DFT results

compound & system & functional & Bader charge of Cr [e] & Hirshfeld moment of Cr [μB] & net spin moment [μB] & shortest Cr-N distance [Å] & shortest Cr-B distance [Å] \\
\hline
single Cr atom on freestanding h-BN monolayer with a 21.8° tilt grain boundary of pentagon-heptagon (5-7) pairs containing N-N bonds & at its adsorption site for approach from above & r2SCAN+rVV10 & 0.11 & 5.62 & 6 & 2.56 & 2.90 \\